Calculated properties

r2SCAN+U run on Fe14Sr14O39 (space group P1) finished: electron effective mass mn* (density of states) = 3.5 m₀, effective density of states in the conduction band at 300 K = 1.6e+20 cm⁻³, energy separation to the next conduction band of the same spin = 0.15 eV, effective hole mass = 5.2 m₀, valence band DOS mass = 3.8 m₀, hole effective density of states (Nv) at 300 K = 1.9e+20 cm⁻³
r2SCAN+U run on ZnMnO3 (space group Pnma) finished: electron effective mass mn* (density of states) = 1.1 m₀, effective density of states in the conduction band at 300 K = 2.9e+19 cm⁻³, energy separation to the next conduction band of the same spin = 0.76 eV, effective hole mass = 2.7 m₀, valence band DOS mass = 4.1 m₀, hole effective density of states (Nv) at 300 K = 2.1e+20 cm⁻³
r²SCAN run on barium sulfate (space group Pnma) finished: electron effective mass mn* (density of states) = 0.50 m₀, effective density of states in the conduction band at 300 K = 8.8e+18 cm⁻³, ΔE to next CB = 0.27 eV, effective hole mass = 9.4 m₀, valence band DOS mass = 12 m₀, hole effective density of states (Nv) at 300 K = 1.1e+21 cm⁻³
r2SCAN+rVV10 run on C17H15BrO2S (space group P-1) finished: electron effective mass mn* (density of states) = 10 m₀, effective density of states in the conduction band at 300 K = 8.3e+20 cm⁻³, ΔE to next CB = 0.00 eV, effective hole mass = 14 m₀, valence band DOS mass = 9.9 m₀, hole effective density of states (Nv) at 300 K = 7.8e+20 cm⁻³
r2SCAN+rVV10 run on In2FeTe4 (space group I-4) finished: electron effective mass mn* (density of states) = 1.3 m₀, effective density of states in the conduction band at 300 K = 3.7e+19 cm⁻³, energy separation to the next conduction band of the same spin = 0.39 eV, effective hole mass = 3.6 m₀, valence band DOS mass = 4.6 m₀, hole effective density of states (Nv) at 300 K = 2.5e+20 cm⁻³
r2SCAN+U run on NiFrO2 (space group C2/m) finished: electron effective mass mn* (density of states) = 14 m₀, effective density of states in the conduction band at 300 K = 1.2e+21 cm⁻³, energy separation to the next conduction band of the same spin = 0.05 eV, effective hole mass = 6.3 m₀, valence band DOS mass = 12 m₀, hole effective density of states (Nv) at 300 K = 1e+21 cm⁻³
r2SCAN+rVV10 run on CuRb2Cl7 (space group I4/mmm) finished: electron effective mass mn* (density of states) = 2.0 m₀, effective density of states in the conduction band at 300 K = 7.1e+19 cm⁻³, ΔE to next CB = 1.68 eV, effective hole mass = 1.7 m₀, valence band DOS mass = 10 m₀, hole effective density of states (Nv) at 300 K = 8.3e+20 cm⁻³
r²SCAN run on GeRuS (space group Pmn21) finished: electron effective mass mn* (density of states) = 2.8 m₀, effective density of states in the conduction band at 300 K = 1.2e+20 cm⁻³, ΔE to next CB = 0.04 eV, effective hole mass = 1.4 m₀, valence band DOS mass = 2.5 m₀, hole effective density of states (Nv) at 300 K = 9.9e+19 cm⁻³
r2SCAN+rVV10 run on CsTlSe2H2 (space group I4/m) finished: electron effective mass mn* (density of states) = 0.29 m₀, effective density of states in the conduction band at 300 K = 3.8e+18 cm⁻³, ΔE to next CB = 1.00 eV, effective hole mass = 1.3 m₀, valence band DOS mass = 1.5 m₀, hole effective density of states (Nv) at 300 K = 4.5e+19 cm⁻³
r²SCAN run on RhTlCs2F6 (space group Fm-3m) finished: electron effective mass mn* (density of states) = 11 m₀, effective density of states in the conduction band at 300 K = 8.9e+20 cm⁻³, ΔE to next CB = 0.00 eV, valence band DOS mass = 49 m₀, hole effective density of states (Nv) at 300 K = 8.6e+21 cm⁻³, valence-band separation Ev1 − Ev2 = 0.00 eV
r2SCAN+U run on TaFeCa2O6 (space group P21/m) finished: electron effective mass mn* (density of states) = 6.6 m₀, effective density of states in the conduction band at 300 K = 4.2e+20 cm⁻³, energy separation to the next conduction band of the same spin = 0.00 eV, effective hole mass = 1.9 m₀, valence band DOS mass = 4.2 m₀, hole effective density of states (Nv) at 300 K = 2.1e+20 cm⁻³
r²SCAN run on SrRuF6 (space group P-1) finished: electron effective mass mn* (density of states) = 3.5 m₀, effective density of states in the conduction band at 300 K = 1.6e+20 cm⁻³, energy separation to the next conduction band of the same spin = 0.09 eV, opposite-spin CB edge relative to the overall CB minimum = 1.87 eV, effective hole mass = 31 m₀, valence band DOS mass = 15 m₀
r2SCAN+rVV10 run on C2H6TeI2 (space group C2/c) finished: electron effective mass mn* (density of states) = 2.2 m₀, effective density of states in the conduction band at 300 K = 8.3e+19 cm⁻³, ΔE to next CB = 0.00 eV, effective hole mass = 0.43 m₀, valence band DOS mass = 3.0 m₀, hole effective density of states (Nv) at 300 K = 1.3e+20 cm⁻³
r²SCAN run on BiLuO3 (space group R3c) finished: electron effective mass mn* (density of states) = 1.6 m₀, effective density of states in the conduction band at 300 K = 5.3e+19 cm⁻³, ΔE to next CB = 0.73 eV, effective hole mass = 3.4 m₀, valence band DOS mass = 14 m₀, hole effective density of states (Nv) at 300 K = 1.2e+21 cm⁻³
r2SCAN+rVV10 run on Sn2PuTlCl8 (space group P-1) finished: electron effective mass mn* (density of states) = 9.7 m₀, effective density of states in the conduction band at 300 K = 7.5e+20 cm⁻³, energy separation to the next conduction band of the same spin = 0.00 eV, opposite-spin CB edge relative to the overall CB minimum = 1.36 eV, valence band DOS mass = 19 m₀, hole effective density of states (Nv) at 300 K = 2.1e+21 cm⁻³
r2SCAN+rVV10 run on C4H6CdO2S4 (space group C2/c) finished: electron effective mass mn* (density of states) = 5.1 m₀, effective density of states in the conduction band at 300 K = 2.9e+20 cm⁻³, ΔE to next CB = 0.02 eV, effective hole mass = 3.7 m₀, valence band DOS mass = 6.1 m₀, hole effective density of states (Nv) at 300 K = 3.7e+20 cm⁻³
r2SCAN+rVV10 run on Li3Ce3PaSe8 (space group R-3m) finished: electron effective mass mn* (density of states) = 0.76 m₀, effective density of states in the conduction band at 300 K = 1.7e+19 cm⁻³, energy separation to the next conduction band of the same spin = 0.05 eV, opposite-spin CB edge relative to the overall CB minimum = 0.23 eV, valence band DOS mass = 9.5 m₀, hole effective density of states (Nv) at 300 K = 7.4e+20 cm⁻³
r²SCAN run on strontium chromate (space group I41/a) finished: electron effective mass mn* (density of states) = 2.7 m₀, effective density of states in the conduction band at 300 K = 1.1e+20 cm⁻³, ΔE to next CB = 0.07 eV, effective hole mass = 4.1 m₀, valence band DOS mass = 8.7 m₀, hole effective density of states (Nv) at 300 K = 6.5e+20 cm⁻³
r²SCAN run on Bi2Fr2O5 (space group P1) finished: electron effective mass mn* (density of states) = 3.6 m₀, effective density of states in the conduction band at 300 K = 1.7e+20 cm⁻³, ΔE to next CB = 1.40 eV, effective hole mass = 8.3 m₀, valence band DOS mass = 14 m₀, hole effective density of states (Nv) at 300 K = 1.3e+21 cm⁻³
r2SCAN+rVV10 run on LuKRb2Br6 (space group Fm-3m) finished: electron effective mass mn* (density of states) = 0.39 m₀, effective density of states in the conduction band at 300 K = 6.1e+18 cm⁻³, ΔE to next CB = 0.40 eV, effective hole mass = 2.2 m₀, valence band DOS mass = 8.2 m₀, hole effective density of states (Nv) at 300 K = 5.9e+20 cm⁻³
r²SCAN run on ZnIrNbO6 (space group P42nm) finished: electron effective mass mn* (density of states) = 8.1 m₀, effective density of states in the conduction band at 300 K = 5.8e+20 cm⁻³, energy separation to the next conduction band of the same spin = 0.00 eV, effective hole mass = 2.9 m₀, valence band DOS mass = 4.1 m₀, hole effective density of states (Nv) at 300 K = 2.1e+20 cm⁻³
r²SCAN run on BaP4O11 (space group P21/c) finished: electron effective mass mn* (density of states) = 0.60 m₀, effective density of states in the conduction band at 300 K = 1.2e+19 cm⁻³, ΔE to next CB = 0.67 eV, effective hole mass = 15 m₀, valence band DOS mass = 12 m₀, hole effective density of states (Nv) at 300 K = 1.1e+21 cm⁻³
r2SCAN+U run on KMo3O14P2 (space group P21/m) finished: electron effective mass mn* (density of states) = 9.3 m₀, effective density of states in the conduction band at 300 K = 7.1e+20 cm⁻³, energy separation to the next conduction band of the same spin = 0.00 eV, opposite-spin CB edge relative to the overall CB minimum = 0.08 eV, effective hole mass = 5.8 m₀, valence band DOS mass = 7.7 m₀
r²SCAN run on AlK2H4F (space group P4/mmm) finished: electron effective mass mn* (density of states) = 0.57 m₀, effective density of states in the conduction band at 300 K = 1.1e+19 cm⁻³, ΔE to next CB = 1.67 eV, effective hole mass = 1.1 m₀, valence band DOS mass = 1.1 m₀, hole effective density of states (Nv) at 300 K = 2.7e+19 cm⁻³
r2SCAN+U run on CoY3O6 (space group Cmc21) finished: electron effective mass mn* (density of states) = 24 m₀, effective density of states in the conduction band at 300 K = 2.9e+21 cm⁻³, energy separation to the next conduction band of the same spin = 0.00 eV, opposite-spin CB edge relative to the overall CB minimum = 2.72 eV, effective hole mass = 3.6 m₀, valence band DOS mass = 2.7 m₀
r2SCAN+rVV10 run on K2AgPSe4 (space group Fddd) finished: electron effective mass mn* (density of states) = 0.53 m₀, effective density of states in the conduction band at 300 K = 9.7e+18 cm⁻³, ΔE to next CB = 0.75 eV, effective hole mass = 1.3 m₀, valence band DOS mass = 2.1 m₀, hole effective density of states (Nv) at 300 K = 7.5e+19 cm⁻³
r2SCAN+rVV10 run on K2OsI2Cl4 (space group C2/m) finished: electron effective mass mn* (density of states) = 2.6 m₀, effective density of states in the conduction band at 300 K = 1.1e+20 cm⁻³, energy separation to the next conduction band of the same spin = 0.09 eV, effective hole mass = 7.9 m₀, valence band DOS mass = 9.8 m₀, hole effective density of states (Nv) at 300 K = 7.7e+20 cm⁻³
r2SCAN+rVV10 run on magnesium tetrafluoroborate (space group C2/m) finished: electron effective mass mn* (density of states) = 0.63 m₀, effective density of states in the conduction band at 300 K = 1.3e+19 cm⁻³, ΔE to next CB = 4.01 eV, effective hole mass = 15 m₀, valence band DOS mass = 12 m₀, hole effective density of states (Nv) at 300 K = 1.1e+21 cm⁻³
r²SCAN run on RbB3N2H12 (space group P21/c) finished: electron effective mass mn* (density of states) = 2.0 m₀, effective density of states in the conduction band at 300 K = 7.1e+19 cm⁻³, ΔE to next CB = 0.00 eV, effective hole mass = 15 m₀, valence band DOS mass = 11 m₀, hole effective density of states (Nv) at 300 K = 8.7e+20 cm⁻³
r2SCAN+rVV10 run on PaLiKCl6 (space group P-31c) finished: electron effective mass mn* (density of states) = 30 m₀, effective density of states in the conduction band at 300 K = 4e+21 cm⁻³, energy separation to the next conduction band of the same spin = 0.00 eV, opposite-spin CB edge relative to the overall CB minimum = 0.33 eV, valence band DOS mass = 28 m₀, hole effective density of states (Nv) at 300 K = 3.6e+21 cm⁻³
r²SCAN run on BeLi2SiSe4 (space group I-4) finished: electron effective mass mn* (density of states) = 0.42 m₀, effective density of states in the conduction band at 300 K = 6.9e+18 cm⁻³, ΔE to next CB = 0.55 eV, effective hole mass = 0.73 m₀, valence band DOS mass = 0.69 m₀, hole effective density of states (Nv) at 300 K = 1.4e+19 cm⁻³
r2SCAN+rVV10 run on C28H32CdO9 (space group C2) finished: electron effective mass mn* (density of states) = 3.9 m₀, effective density of states in the conduction band at 300 K = 1.9e+20 cm⁻³, ΔE to next CB = 0.15 eV, valence band DOS mass = 22 m₀, hole effective density of states (Nv) at 300 K = 2.5e+21 cm⁻³, valence-band separation Ev1 − Ev2 = 0.00 eV